DFT results

1. Sc6HfZrO2 (space group Cm): r²SCAN average nearest-neighbor distance for zirconium atoms 2.282 Å, average nearest-neighbor distance for hafnium atoms 3.117 Å